Calculated properties

| Formula | Symmetry | Case | Theory | Magnetization M [μB per atom] |
|---|---|---|---|---|
| iron telluride (FeTe) | No. 63 | lattice fixed to that of VTe | DFT (PBEsol) | 0.0 |